Calculated properties

Calculations on the Hf2TaSi2(100) surface [P4/mbm] (13.6 Å slab) with rMS-RPBEl yield a density of states within about 0.2 eV of the Fermi level of 0.674 states/eV per atom.